crystal & symmetry & theory & remark & result \\
\hline
Y5Ru3 & C2/m, No. 12 & r2SCAN & - & number of electrons in occupied 4d states per Y atom 1.9; occupied Y 4d band center relative to the Fermi level -1.85 eV; number of electrons in occupied 4d states per Ru atom 7.6; occupied Ru 4d band center relative to the Fermi level -1.80 eV \\
Bi2MgCoO6 & P21/c, No. 14 & r2SCAN+U & - & average QTAIM charge of Bi 2.03 e; average QTAIM charge of Mg 1.76 e; average QTAIM charge of Co 1.55 e; average QTAIM charge of O -1.23 e \\
Sc4AgP & F-43m & r2SCAN & - & number of electrons in occupied 3d states per Sc atom 1.9; occupied Sc 3d band center relative to the Fermi level -1.55 eV; number of electrons in occupied 4d states per Ag atom 9.7; occupied Ag 4d band center relative to the Fermi level -5.17 eV; number of electrons in occupied 3p states per P atom 4.1; occupied P 3p band center relative to the Fermi level -3.86 eV \\
V2FeCo & P4/mmm, No. 123 & r2SCAN & - & volume-normalised absorption cross-section of a small spherical particle in water over 400–700 nm 8.5 μm²/μm³; volume-normalised absorption cross-section of a small spherical particle in water over 700–1350 nm 4.2 μm²/μm³ \\
Sc3Au2In3 & P-62m, No. 189 & r2SCAN & metallic, and in good metals electrons carry most of the heat & B/G ratio 2.07; longitudinal elastic wave velocity (v_l) 4.15 km s⁻¹; shear sound velocity 2.25 km s⁻¹; average speed of sound 2.51 km s⁻¹; characteristic Debye temperature Θ 271 K; minimum lattice contribution to the thermal conductivity 0.63 W m⁻¹ K⁻¹ \\
CaAgZn2 & Cmcm, No. 63 & r2SCAN & - & L* (CIELAB colour) 88; CIELAB red-green coordinate a* -2; b* (CIELAB color) 5; CIE 1976 a,b chroma 5 \\
NiGaGe & R-3m, No. 166 & r2SCAN & - & reflectivity at 450 nm 66 %; reflectivity at 550 nm 48 %; reflectivity at 633 nm 42 %; reflectivity at 650 nm 44 % \\
Zr5Rh6Zn & Immm, No. 71 & r2SCAN & - & plasma energy ħω_p 3.74 eV; root-mean-square Fermi velocity 3.55 ×10⁵ m/s; ρ_0 × λ 13.5 ×10⁻¹⁶ Ω m²; plasma frequency along the direction where it is lowest 2.87 eV; plasma frequency along the direction where it is highest 4.40 eV; ρλ along the most favorable axis 10.4 ×10⁻¹⁶ Ω m² \\
C7H4AgBrO3 & P21/c, No. 14 & r2SCAN+rVV10 & - & m_h* (DOS) 12 m₀; valence-band effective DOS at room temperature 1.1e+21 per cm³; splitting of the top two valence bands 0.00 eV \\
Hf6CuZn5 & Immm, No. 71 & r2SCAN & - & ε″ (interband, 0.5 eV) 12; ε″ (interband, 0.75 eV) 29; ε″ (interband, 1 eV) 30; ε″ (interband, 1.25 eV) 28; ε″ (interband, 1.5 eV) 30; ε″ (interband, 2 eV) 24 \\
Fr2(OH)Br & P21/m, No. 11 & r2SCAN+rVV10 shifted to the HSE06 gap & - & refractive index extrapolated to infinite wavelength 1.68; high-frequency dielectric constant ε_∞ 2.83; refractive index at 589 nm 1.71; long-wavelength birefringence 0.012; optical anisotropy Δn (589 nm) 0.016; Abbe value 41 \\
MgGaVO4 & P4122, No. 91 & r2SCAN+U & - & mean Mg Bader volume 4.4 Å3; mean Ga Bader volume 8.8 Å3; mean V Bader volume 7.7 Å3; mean O Bader volume 12.8 Å3 \\